Calculated properties

| formula | case | functional | remark | E_seg vs. substitutional solute in bulk W (E_seg < 0: segregation favored) [eV] |
|---|---|---|---|---|
| Cu at the Σ3 (112)[1-10] symmetric tilt grain boundary in bcc W | substituting on the most open W site, one solute atom per 0.74 nm² | r²SCAN | this method missed its lab check | 0.10 |